Simulation summary

Q: What does r²SCAN give for LaPd$_{2}$In$_{5}$ (Immm, no. 71)?
A: The In 5s electron count per atom (filled states) is 1.1, the In 5s-band center vs. E$_{F}$ (occupied states) is -5.94 eV, the In 5p electron count per atom (filled states) is 2.0 and the In 5p-band center vs. E$_{F}$ (occupied states) is -3.37 eV.

Q: What does r²SCAN give for Zn$_{2}$Sn$_{3}$O$_{8}$ (C2/m, no. 12)?
A: The volume is 12 A^3/atom.

Q: What does r²SCAN give for Zn$_{3}$Ga$_{3}$Al (R$\bar{3}$, no. 148)?
A: The product of resistivity and electron mean free path along the least favourable axis is 8.74 ×10⁻¹⁶ Ω m².

Task: estimate the r²SCAN result for KGdP2O7·2H2O (P21/c).
Answer: E$_{form}$ -2.2 eV per atom